HSEsol+SOC gives Ta2NiAl3 (P63/mmc) a calculated VBM–CBM gap of 0.00 eV.
PET-OMAD-S (machine-learned potential) predicts that RhTiLiGe (F-43m, #216) has a volume per atom of 13.4 Å³/atom.
DFT-r2SCAN gives Sr2CaMg3 (P4/mmm) a D(E) averaged from about 0.2 eV below to about 0.2 eV above E_F of 0.849 states/eV per atom, a direction-averaged ω_p of 4.855 eV, an ab-plane unscreened plasma frequency of 4.900 eV, an intraband plasma frequency ω_p (E ∥ c) of 4.763 eV, a product of resistivity and electron mean free path, averaged over directions of 13.50 10⁻¹⁶ Ω m² and a basal-plane ρλ of 13.33 10⁻¹⁶ Ω m².
DFT-HSE06 gives HfTiSi (P4/nmm) (+2.4% uniaxial strain along [110], other dimensions held) a calculated VBM–CBM gap of 0.00 eV.
DFT (LDA) predicts that Zr3Te2Se (R32, #155) (remark: without LO-TO splitting) has an ω_max(Γ) of 242 cm⁻¹.
DFT-r2SCAN gives chalcopyrite MgSiP2 (I-42d, #122) a bulk modulus K of 80 GPa.
r2SCAN+D3(BJ) gives NaLaTe2 (R-3m) a lowest zone-center optical phonon frequency (negative if imaginary) of 90.39 cm⁻¹, a mean electronic dielectric constant ε_∞ of 6.435, a zero-frequency electronic refractive index (directional average) of 2.537 and a birefringence (n_e − n_o) of -0.275.
MACE-MPA-0 (machine-learned potential) predicts that Ta2AlLuO8 (Cmmm, #65) has a heat of formation of -3.21 eV/atom.
DFT (LDA) gives Ti2ZrNbN4 (Pmm2, #25) (using the HfZrTi2N4 cell parameters) a calculated VBM–CBM gap of 0.00 eV.
DFT-PBEsol predicts that Ba2V2Se2OF2 (I4/mmm) (+0.75% uniaxial strain along [100]) (remark: not the ground state) has a volume per atom of 17.8 Å³/atom.
AM05 gives Zr2Co2Ag (Immm) a calculated VBM–CBM gap of 0.00 eV.
DFT-r2SCAN gives Ga3ZnCa (I-4m2, #119) a phonon-limited basal-plane resistivity at 300 K of 10.56 μΩ-cm, a phonon-induced electrical resistivity in the c direction at 300 K of 29.08 μΩ-cm, an e-ph coupling constant of 0.331 and a mean free path of electrons at 300 K of 15.19 nm.
DFT-PBEsol predicts that Mn6Ga2SnSi3 (Cmmm) has a mixing enthalpy with respect to P4/mmm Mn2GaSi and P4/mmm Mn2SnSi of 3.654 meV per atom, a ν_H of 0.373, a longitudinal sound velocity v_l (polycrystalline) of 5.430 km s⁻¹, a v_t (polycrystal) of 2.445 km s⁻¹ and a θ_D from elastic constants of 355.0 K.
DFT-r2SCAN gives PdPtScY (F-43m, #216) a D(E) averaged from about 0.2 eV below to about 0.2 eV above E_F of 0.558 states/eV per atom and a Fermi velocity averaged over the Fermi surface of 6.507 10⁵ m/s.
optB88-vdW gives V3MoW (Cmcm) (remark: doubtful: it includes the strain energy of another functional's geometry) a heat of formation of -0.09 eV/atom.
DFT-PBEsol gives rhombohedral NbKO3 (R3m, #160) (+2% biaxial strain parallel to (0001)) a static relative permittivity of 33.1. In experiments on unstrained NbKO3 (Amm2), the static permittivity is 1000 (component relevant to r42).
PET-OMat-S (machine-learned potential) gives CuNi2Ru (P-6m2, #187) a volume per atom of 12.0 Å³/atom.
PET-OMat-S+D3(BJ) (machine-learned potential) predicts that YLiCl4 (C2/m, #12) (uniaxial strain ε = +1% along [010]) has a volume per atom of 24.7 Å³/atom.
LMBJ gives Sr3SSe2 (P-3m1, #164) (uniaxial strain ε = -0.5% along [1-100]) a calculated smallest direct gap of 3.676 eV.
r2SCAN+D3(BJ) predicts that 1T-SnSe2 (uniaxial strain ε = +1.5% along [1-100]) has a strain energy per atom of 1.800 meV per atom and a σ (uniaxial, tension positive) of 1.452 GPa.
DFT-r2SCAN gives PbRh4La4Si3 (I4mm, #107) a D(E) averaged from about 0.4 eV below to about 0.4 eV above E_F of 0.842 states/eV per atom.
DFT-PBEsol gives K2CaMgF6 (Fm-3m) (on the lattice of Rb2CaMgF6) a lowest zone-center optical phonon frequency (negative if imaginary) of -51.50 cm⁻¹, a mean electronic dielectric constant ε_∞ of 2.091, a zero-frequency electronic refractive index (directional average) of 1.446 and a birefringence (n_e − n_o) of 0.000.
TASK gives Ba2MgSe2I2 (I4/mmm) an effective mass of electrons of 0.53 m₀.
HSE03 predicts that tetrataenite (FeNi) (+0.5% biaxial strain parallel to (110)) has a lowest zone-center optical phonon frequency (negative if imaginary) of 199.2 cm⁻¹.